DFT results

1. an N vacancy with added H near the interface of Si3N4 on Si(001), 2.1 Å into the amorphous Si3N4 from interface 1: HISS (remark: one site in one model; a metastable level in HSE06; the passivant doesn't stay bonded at the defect; the defect moves or rebonds away from this site; the same calculation in HSE06 missed its lab check) energy of the +2/+1 charge transition level above the valence-band maximum of silicon 1.32 eV